{"formula": "monoclinic P21/c HfO2 with uncompensated V_O on 1.56% of the O sites", "case": "Hf32O63 cell at its equilibrium lattice parameters", "xc": "LDA", "remark": "not checked against measurements", "energy relative to the polar Pca21 phase [meV per formula unit]": -43.8}
{"formula": "monoclinic hafnia", "sg": "P21/c, no. 14", "case": "Ta interstitial defect, charge state -2, total spin 1/2, approximate point group C1", "xc": "PBEsol on HSE06 geometries", "remark": "this charge is never the stable one", "net spin on all the Hf atoms [electrons]": 0.25, "net spin on all the O atoms [electrons]": 0.33, "net spin on all the Ta atoms [electrons]": 0.42}
{"formula": "dissociative ionization of gas-phase RuHF3 by electron impact to give RuF3⁺ + H + 2e⁻", "xc": "B2GP-PLYP-D3(BJ)//ωB97X-D3(BJ)", "remark": "not checked against measurements; a ground state's spin is unsure", "thermochemical threshold energy at 0 K [eV]": 12.82}
{"formula": "SiMe3F adsorbed on Si(100)-(2×1), with one H on each dimer atom", "case": "adsorbed without dissociation, 0.85/nm²", "xc": "r2SCAN+rVV10", "remark": "not checked against measurements", "adsorption energy (negative if bound) [eV]": -0.33}